Calculated properties

Crystal	System	Method	Remark	¹¹⁵In Fermi contact hyperfine coupling [MHz]	¹¹⁵In hyperfine coupling tensor principal component (smallest in magnitude) [MHz]	Principal hyperfine parameter Aii of ¹¹⁵In (second largest in magnitude) [MHz]	Strongest principal hyperfine coupling to the indium-115 nucleus [MHz]
underdense amorphous InGaZnO4 of density 5.53 g/cm³	In atom (neighbours O at 2.07, 2.10, 2.11, 2.16, 2.20 and 2.48 Å; nearest metal Ga at 3.00 Å; 4.68 Å from the defect) at interstitial H (charge 0; as H on metal; nearest metals Zn at 1.8 Å, In at 2.4 Å, Zn at 2.5 Å, In at 2.9 Å and Ga at 3.2 Å)	r2SCAN	a learned potential made the glass; this method's Ga and In couplings were 30 to 70% too small in two measured radicals; the isotropic part lacks core polarization; this form is never the stable one in HSE06	12.8	7.1	7.8	23.4